Calculations on an O vacancy with added 2 H (charge +2; 0.4 Å into the amorphous Al2O3 from the interface; nearest its centre are H at 0.7 Å, H at 1.4 Å and O at 1.8 Å) in a stack of Al2O3 on SiO2 (both amorphous) with PBEsol on HSE06 geometries (remark: atoms' shifts narrowly missed their lab check; one small model of the interface; includes a wider rearrangement of the stack) yield an initial-state O 1s binding energy shift due to the defect, for a single atom 4.4 Å from the defect centre of 1.03 eV.
With PBEsol on HSE06 geometries, we obtain for an O vacancy (charge +2; 2.8 Å into the amorphous ZrO2 from the interface; nearest its centre are O at 1.6 Å, O at 1.6 Å and Zr at 1.6 Å) in a stack of ZrO2 on SiO2 (both amorphous) (remark: atoms' shifts narrowly missed their lab check; one small model of the interface; includes a wider rearrangement of the stack; atoms move off their sites) a defect-induced O 1s core-level binding energy shift (initial-state approximation, mean of 2 atoms at 1.6 Å from the defect centre) of 0.46 eV, an initial-state Zr 3d binding energy shift due to the defect, for a single atom 1.6 Å from the defect centre of 0.25 eV, an initial-state Zr 3d binding energy shift due to the defect, for a single atom 2.3 Å from the defect centre of 0.05 eV, an initial-state O 1s binding energy shift due to the defect, for a single atom 2.4 Å from the defect centre of 0.76 eV, an initial-state O 1s binding energy shift due to the defect, for a single atom 2.5 Å from the defect centre of 0.41 eV and an initial-state Zr 3d binding energy shift due to the defect, for a single atom 2.7 Å from the defect centre of 0.84 eV.
Calculations on an O vacancy (charge +2; 0.6 Å into the amorphous InGaZn4O7 from the interface; nearest its centre are O at 2.0 Å, O at 2.3 Å and Hf at 2.4 Å) in a stack of HfO2 on InGaZn4O7 (both amorphous) with PBEsol on HSE06 geometries (remark: atoms' shifts narrowly missed their lab check; one small model of the interface; includes a wider rearrangement of the stack) yield an initial-state O 1s binding energy shift due to the defect, for a single atom 2.0 Å from the defect centre of 0.34 eV, an initial-state O 1s binding energy shift due to the defect, for a single atom 2.3 Å from the defect centre of -0.19 eV, an initial-state Hf 4f binding energy shift due to the defect, for a single atom 2.4 Å from the defect centre of 0.37 eV, an initial-state Zn 2p binding energy shift due to the defect, for a single atom 2.6 Å from the defect centre of 0.16 eV, an initial-state Zn 2p binding energy shift due to the defect, for a single atom 2.7 Å from the defect centre of 0.03 eV and an initial-state O 1s binding energy shift due to the defect, for a single atom 2.7 Å from the defect centre of 0.12 eV.
With PBEsol on HSE06 geometries, we obtain for an O vacancy (charge +2; 5.7 Å into the amorphous ZrO2 from the interface; nearest its centre are O at 0.8 Å, Zr at 1.8 Å and O at 2.0 Å) in a stack of amorphous ZrO2 on amorphous Al2O3 (remark: atoms' shifts narrowly missed their lab check; one small model of the interface; includes a wider rearrangement of the stack) an initial-state O 1s binding energy shift due to the defect, for a single atom 3.5 Å from the defect centre of 0.29 eV, a defect-induced O 1s BE shift without final-state effects (one atom 3.7 Å from the defect center, lower signed value of the 2 site types there) of 0.46 eV, a defect-induced ΔEB(O 1s) (initial state, one atom 3.7 Å from the defect center, higher of 2 distinct values there) of 0.76 eV, an initial-state O 1s binding energy shift due to the defect, for a single atom 3.8 Å from the defect centre of -0.49 eV and an initial-state O 1s binding energy shift due to the defect, for a single atom 3.9 Å from the defect centre of 0.25 eV.
Calculations on H on O's site (2.0 Å into the monoclinic HfO2(010) from the electrode's outer plane; nearest its centre are H at 0.0 Å, O at 1.0 Å and O at 1.5 Å) in a stack of monoclinic HfO2(010) slab contacted on both sides by TiN(001), with a surplus of 7.5 O atoms nm⁻² with PBEsol on r²SCAN geometries (remark: atoms' shifts narrowly missed their lab check; one small model of the interface; includes a wider rearrangement of the stack; atoms move off their sites) yield an initial-state O 1s binding energy shift due to the defect, for a single atom 1.0 Å from the defect centre of 0.61 eV, an initial-state O 1s binding energy shift due to the defect, for a single atom 1.5 Å from the defect centre of -0.64 eV, an initial-state O 1s binding energy shift due to the defect, for a single atom 2.5 Å from the defect centre of 0.20 eV, an initial-state N 1s binding energy shift due to the defect, for a single atom 2.5 Å from the defect centre of 0.28 eV, an initial-state Ti 2p binding energy shift due to the defect, for a single atom 2.5 Å from the defect centre of -0.04 eV and an initial-state Ti 2p binding energy shift due to the defect, for a single atom 2.7 Å from the defect centre of 0.22 eV.
Calculations on an N vacancy with added 2 H (charge +1; 0.3 Å into the amorphous SiO2 from the interface; nearest its centre are H at 1.5 Å, O at 1.5 Å and H at 2.1 Å) in a stack of SiO2 on (1-100)-oriented GaN with PBEsol on HSE06 geometries (remark: atoms' shifts narrowly missed their lab check; one small model of the interface; atoms move off their sites; a lower structure may be missing) yield an initial-state O 1s binding energy shift due to the defect, for a single atom 3.6 Å from the defect centre of 0.48 eV, an initial-state O 1s binding energy shift due to the defect, for a single atom 3.8 Å from the defect centre of 1.36 eV, an initial-state N 1s binding energy shift due to the defect, for a single atom 3.9 Å from the defect centre of 0.76 eV, an initial-state Ga 2p binding energy shift due to the defect, for a single atom 3.9 Å from the defect centre of 1.55 eV, an initial-state O 1s binding energy shift due to the defect, for a single atom 4.7 Å from the defect centre of 0.53 eV and an initial-state N 1s binding energy shift due to the defect, for a single atom 4.7 Å from the defect centre of 0.19 eV.
Calculations on interstitial H (1.5 Å into the orthorhombic Hf0.5Zr0.5O2 from the electrode's outer plane that the polarization points away from; nearest its centre are H at 0.0 Å, W at 1.8 Å and Zr at 2.1 Å) in a stack of orthorhombic-phase Hf0.5Zr0.5O2 layer contacted on both sides by tungsten (001) with PBEsol on r²SCAN geometries (remark: atoms' shifts narrowly missed their lab check; one small model of the interface) yield an initial-state O 1s binding energy shift due to the defect, for a single atom 3.5 Å from the defect centre of 0.04 eV, an initial-state W 4f binding energy shift due to the defect, for a single atom 3.6 Å from the defect centre of 0.01 eV, an initial-state Zr 3d binding energy shift due to the defect, for a single atom 3.8 Å from the defect centre of 0.01 eV and an initial-state W 4f binding energy shift due to the defect, for a single atom 4.0 Å from the defect centre of 0.02 eV.
With PBEsol on HSE06 geometries, we obtain for an O vacancy with 2 Al in place of Hf and Zr beside it (charge +2; 1.2 Å into the orthorhombic Hf0.5Zr0.5O2 from the interface; nearest its centre are O at 1.2 Å, Al at 1.7 Å and Al at 1.9 Å) in a stack of orthorhombic Hf0.5Zr0.5O2(100) on amorphous SiO2 (remark: atoms' shifts narrowly missed their lab check; one small model of the interface; the alloy is an ordered stand-in) an initial-state O 1s binding energy shift due to the defect, for a single atom 3.1 Å from the defect centre of 0.24 eV, an initial-state Hf 4f binding energy shift due to the defect, for a single atom 3.1 Å from the defect centre of 0.57 eV, a defect-induced O 1s BE shift without final-state effects (one atom 3.2 Å from the defect center, lower signed value of the 2 site types there) of -0.14 eV, a defect-induced ΔEB(O 1s) (initial state, one atom 3.2 Å from the defect center, higher of 2 distinct values there) of 0.48 eV, an initial-state O 1s binding energy shift due to the defect, for a single atom 3.4 Å from the defect centre of 0.40 eV and an initial-state O 1s binding energy shift due to the defect, for a single atom 3.5 Å from the defect centre of 0.16 eV.